First-principles data

* barium bismuthate (BaBiO3) (space group P-1, no. 2), selenium replacing bismuth (Se_Bi) (site 2 of 2), substitution level 1/6: DFT-PBEsol substitution energy 1.13 eV
* Mg3Gd (space group Fm-3m, no. 225), yttrium replacing gadolinium (Y_Gd), substitution level 1/8: DFT (r2SCAN) (remark: not the ground state) substitution energy -0.18 eV
* MgIr2In (space group Fm-3m), Cd substituting for Mg, 1 in 8: r2SCAN+SOC substitution energy 1.31 eV
* Sc2PAs (space group P4/mmm), Se substituting for As, 1 in 8: PET-MAD-S 1.6 (machine-learned potential) substitution energy -0.91 eV
* BaPtCu (space group P-6m2, no. 187), gallium replacing platinum (Ga_Pt), substitution level 1/8: hybrid DFT (HSE06) (remark: doubtful) substitution energy 0.70 eV
* Ba2CuGa7 (space group C222), Sn substituting for Ga (site 1 of 5), 1 in 21: MACE-MPA-0 (machine-learned potential) substitution energy 0.10 eV
* Ca2Rh4AlSi3 (space group C222, no. 21), arsenic replacing silicon (As_Si) (4-fold site), substitution level 1/9: r2SCAN+SOC (remark: doubtful: it includes the strain energy of another functional's geometry) substitution energy 0.18 eV
* 2H delafossite CuAlO2, B substituting for Cu, 1 out of 8: DFT-PBEsol substitution energy 2.12 eV